Calculated properties

Within r2SCAN, Nb5Mo3 (space group P4/mmm) (+1% biaxial strain in the (100) plane) (remark: without LO-TO splitting) is found to have a highest zone-center phonon of 245 cm⁻¹.
Within r2SCAN, trigonal LaAu2ZnAl2 (space group P-3m1) (at the lattice parameters of LaAu2ZnGa2) is found to have a mean distance to the nearest neighbour of 2.723 Å and a mean distance from the Al site to its 10 nearest neighbours of 2.919 Å.
Within r2SCAN, In2PAs (space group Pmn21) is found to have a lattice constant a of 4.249 Å, a lattice constant b of 8.503 Å, a lattice constant c of 5.996 Å, a density of 5.144 g/cm³ and a mean distance to the nearest neighbour of 2.578 Å.
Within PBEsol, rhombohedral YCoF6 (space group R-3) is found to have a formation energy of -2.88 eV per atom.
gamma-CsSnBr3 was studied in AM05, where its volume equals 38.2 Å³ per atom.
Within PET-OMAD-S (machine-learned potential), cubic Ca2AgSi (space group Fm-3m) is found to have a volume of 22.8 Å³ per atom.
orthorhombic Mg2NiO3 (space group Immm) (-1% [100] uniaxial strain) was studied in HSE06, where its magnetic moment equals 0.00 μB per atom.
hexagonal Sc2TeSe (space group P-6m2) was studied in PET-OMat-S (machine-learned potential) (remark: without LO-TO splitting), where its highest zone-center phonon equals 236 cm⁻¹.
rhombohedral BeCd3TeSe3 (space group R3m) was studied in PBEsol (remark: doubtful), where its hole mass (harmonic mean over directions) equals 0.281 m_e.
Within r2SCAN, LaAgCuZn3 (space group Amm2) is found to have a calculated band gap of 0.00 eV.
orthorhombic Ga2Al2N3As (space group Pmm2) was studied in r2SCAN, where its density of states within about 0.2 eV of the Fermi level equals 0.080 states/eV per atom.
Within r2SCAN, NbMn4Cd (space group F-43m) (on the lattice of NbMn4In) is found to have a lowest optical phonon at the zone centre (negative if imaginary) of -67.25 cm⁻¹.
monoclinic MoNb2N3 (space group Cm) was studied in PBEsol, where its bulk modulus equals 352 GPa.
Within r2SCAN, SrMgIrGa (space group R3m) (on the lattice of SrMgNiGa) is found to have a resistivity from phonons at 300 K (in the basal plane) of 23.59 μΩ cm, a resistivity from phonons at 300 K (along c) of 227.0 μΩ cm, an electron-phonon coupling constant λ of 0.625 and an electrons' mean free path at 300 K of 5.120 nm.
Fe5Ga (space group C2/m) was studied in PBEsol, where its lowest optical phonon at the zone centre (negative if imaginary) equals 135.8 cm⁻¹.
ZrPd2 (space group Fmmm) was studied in PET-MAD-S 1.6 (machine-learned potential), where its volume equals 17.1 Å³ per atom.
Within HSEsol, orthorhombic Cu3Ni (space group Pmm2) (at the lattice parameters of Cu3Al) is found to have a density of states within about 0.2 eV of the Fermi level of 0.301 states/eV per atom and a mean Fermi velocity of 6.880 10⁵ m/s.
tetragonal Cu3Ag (space group I4/mmm) (at the lattice parameters of Pd3Ag) was studied in PBEsol (remark: doubtful), where its Drude plasma energy (along c) equals 8.424 eV.
Within PET-OMat-S (machine-learned potential), rhombohedral MgCd3Zn3Se7 (space group R3m) is found to have an elastic constant C44 of 16.56 GPa, a Poisson's ratio (Hill average) of 0.323, a longitudinal speed of sound in a polycrystal of 3.856 km/s, a transverse speed of sound in a polycrystal of 1.970 km/s and an elastic Debye temperature of 219.8 K.
trigonal Ni2Ga2Pb (space group P-3m1) was studied in PBEsol+DMFT, where its calculated band gap equals 0.00 eV.
Within r2SCAN, Cu2MgSnS4 (space group I-42m) is found to have a density of 4.012 g/cm³, a mean distance to the nearest neighbour of 2.343 Å, a lattice constant a of 5.523 Å, a lattice constant c of 10.81 Å and a mean distance from the Mg site to its 4 nearest neighbours of 2.453 Å.
monoclinic Gd3CsNa2S6 (space group C2/m) was studied in PBEsol, where its transverse speed of sound in a polycrystal equals 2.266 km/s and its elastic Debye temperature equals 255.2 K.
tetragonal SrMg2Ag4 (space group I4/mmm) was studied in r2SCAN+rVV10, where its volume equals 20.9 Å³ per atom.
beta-Sn (space group I41/amd) (+1.6% biaxial strain in the (100) plane) was studied in PBEsol, where its density of states within about 0.2 eV of the Fermi level equals 0.473 states/eV per atom, its mean Fermi velocity equals 12.69 10⁵ m/s, its energy relative to the unstrained cell equals 1.635 meV/atom and its mean in-plane stress, positive in tension equals 0.444 GPa.